According to optB86b-vdW, Rb2TlCO3F in P2_1/m (remark: doubtful: it includes the strain energy of another functional's geometry) has a mixing enthalpy with respect to P63/m Tl3CO3F and P63/m Rb3CO3F of -13.37 meV per atom.